Crystal; Case; Theory; Remark; Result
GaN(0001), with NH2 on three in four of the top Ga atoms and NH3 on the rest, after adsorbing 7.6 HF per nm²; 1.05 nm² cell; r²SCAN+rVV10; the polar slab has an unscreened field; "q_Ga from Bader analysis before modification, averaged over surface Ga that will bond to 1 added F 1.68 e; final-state mean Bader charge of surface gallium bonded to 1 added F 1.77 e; average initial length of the Ga–N back bonds left unbroken by the modification, for surface Ga atoms that bond to 1 added F 1.949 Å; final mean length of surviving Ga–N back bonds at surface Ga coordinated by 1 added F 1.930 Å"
Ge(100)-p(2×2) + 9.4 I/nm², adsorbed on the bare buckled-dimer surface; 1.28 nm² surface cell; r²SCAN+rVV10; a rebuilt layer, which a real surface needn't reach; "mean net Bader charge before modification, lifted surface Ge atoms bonded to 2 added I atoms 0.08 e; mean Bader charge of lifted surface Ge bonded to 2 I from the added atoms, after modification 0.53 e; Ge–Ge distance prior to modification, averaged over the intact back bonds of a lifted surface Ge that ends up bound to 2 added I 2.530 Å; ⟨d_Ge–Ge⟩ of intact back bonds on the modified surface (lifted surface Ge bearing 2 added I) 2.604 Å"
AlN(10-10) with one OH on each top Al and one H on each top N, after 4.3 OH per nm² are replaced by Br; 0.93 nm² surface cell; r²SCAN+rVV10; the starting surface has a lower form; "q_Al from Bader analysis before modification, averaged over surface Al that will bond to 1 added Br 2.52 e; final-state mean Bader charge of surface aluminum bonded to 1 added Br 2.48 e; average initial length of the Al–N back bonds left unbroken by the modification, for surface Al atoms that bond to 1 added Br 1.893 Å; final mean length of surviving Al–N back bonds at surface Al coordinated by 1 added Br 1.888 Å"
S/CoSi2(111) (Si-Co-Si trilayer termination) at 8.2 S nm⁻², from the clean surface; 1.10 nm² surface cell; r²SCAN+rVV10; a rebuilt layer, which a real surface needn't reach; "mean net Bader charge before modification, lifted surface Si atoms bonded to 3 added S atoms 0.41 e; mean Bader charge of lifted surface Si bonded to 3 S from the added atoms, after modification 1.95 e"
initially bare tetragonal SrTiO3(001), TiO2-ended, after adsorbing 0.8 HF per nm²; 1.21 nm² cell; r²SCAN+rVV10; -; "q_O from Bader analysis before modification, averaged over surface O that will bond to 1 added H -1.25 e; final-state mean Bader charge of surface oxygen bonded to 1 added H -1.30 e; mean length of the intact back bonds to Sr, Ti before the modification (surface O bonded to 1 H of the added atoms) 2.309 Å; mean length of the intact back bonds to Sr, Ti after the modification (surface O bonded to 1 H of the added atoms) 2.610 Å"
hydroxylated α-Al2O3(1-102), with 4.1 terminal OH and 4.1 bridging OH per nm², after adsorbing 6.6 HF per nm²; 1.22 nm² surface cell; r²SCAN+rVV10; "a rebuilt layer, which a real surface needn't reach; the starting surface has a lower form"; "mean net Bader charge before modification, lifted surface O atoms bonded to 1 added H atoms -1.40 e; mean Bader charge of lifted surface O bonded to 1 H from the added atoms, after modification -1.21 e"
initially bare Ir(100), after adsorbing 0.9 Cl per nm²; 1.18 nm² cell; r²SCAN+rVV10; -; "q_Ir from Bader analysis before modification, averaged over surface Ir that will bond to 1 added Cl -0.06 e; final-state mean Bader charge of surface iridium bonded to 1 added Cl 0.10 e; mean Ir–Ir back-bond length before modification, for back bonds that stay intact, surface Ir bonded to 1 of the added Cl 2.673 Å; mean d(Ir–Ir) of intact back bonds, post-modification, surface Ir with 1 added Cl 2.714 Å"
initially unpassivated tungsten (100) surface with fluorine adsorbed to an areal density of 30.0 atoms/nm²; 0.80 nm² surface cell; r²SCAN+rVV10; "a rebuilt layer, which a real surface needn't reach; r2SCAN+rVV10's magnetism here may be an artefact"; "mean net Bader charge before modification, lifted surface W atoms bonded to 6 added F atoms -0.11 e; mean Bader charge of lifted surface W bonded to 6 F from the added atoms, after modification 3.41 e"
surface-hydroxylated (111)-oriented MgO with 13.1 OH/nm² in bridging positions, modified by adsorption of 6.6 HCl/nm²; 0.92 nm² surface cell; r²SCAN+rVV10; a rebuilt layer, which a real surface needn't reach; "q_Mg from Bader analysis before modification, averaged over surface Mg that will bond to 1 added Cl 1.75 e; final-state mean Bader charge of surface magnesium bonded to 1 added Cl 1.75 e; average initial length of the Mg–O back bonds left unbroken by the modification, for surface Mg atoms that bond to 1 added Cl 2.067 Å; final mean length of surviving Mg–O back bonds at surface Mg coordinated by 1 added Cl 2.070 Å"
initially unpassivated rhodium (100) surface with nitrogen adsorbed to an areal density of 3.5 atoms/nm²; 1.15 nm² surface cell; r²SCAN+rVV10; its electronic state is in doubt; "q_Rh from Bader analysis before modification, averaged over surface Rh that will bond to 1 added N -0.04 e; final-state mean Bader charge of surface rhodium bonded to 1 added N 0.17 e; mean Rh–Rh back-bond length before modification, for back bonds that stay intact, surface Rh bonded to 1 of the added N 2.650 Å; mean d(Rh–Rh) of intact back bonds, post-modification, surface Rh with 1 added N 2.683 Å"
reconstructed alpha-cristobalite SiO2(101) slab with NH2, 3.7 NH2 per nm² swapped for F; 1.63 nm² surface cell; r²SCAN+rVV10; the surface is metastable, as it has a lower form; "q_Si from Bader analysis before modification, averaged over surface Si that will bond to 1 added F 3.33 e; final-state mean Bader charge of surface silicon bonded to 1 added F 3.37 e; average initial length of the Si–O back bonds left unbroken by the modification, for surface Si atoms that bond to 1 added F 1.623 Å; final mean length of surviving Si–O back bonds at surface Si coordinated by 1 added F 1.609 Å"
fluorinated TiO2(anatase)(101), 5.2 terminal / 5.2 bridging F per nm², with 0.9 O per nm² replaced by 2 F each; 1.16 nm² surface cell; r²SCAN+rVV10; a rebuilt layer, which a real surface needn't reach; "q_Ti from Bader analysis before modification, averaged over surface Ti that will bond to 1 added F 2.38 e; final-state mean Bader charge of surface titanium bonded to 1 added F 2.37 e; average length of intact back bonds to F and O before modification, for surface Ti that bonds to 1 added F 1.944 Å; mean bond distance ⟨r⟩ after surface treatment for the surviving backbonds to F and O of a surface Ti atom with 1 newly attached F 1.952 Å"